When the pre-reaction complex of the gas-phase silylation ReCl₅ + SiHCl₃ → Re(SiCl₃)Cl₄ + HCl (in the S = 1 spin state) is calculated with ωB97X-D3(BJ), the Re–Cl separation for the bond that undergoes scission in the reaction is 2.30 Å, the Mayer bond order (MBO) of the Re–Cl bond cleaved during the reaction is 1.02, the H–Si separation for the bond that undergoes scission in the reaction is 1.46 Å, the Mayer bond order (MBO) of the H–Si bond cleaved during the reaction is 0.94, the Re–Si distance (bond formed in the reaction) is 4.81 Å and the MBO(Re–Si) for the bond formed during the reaction is 0.00.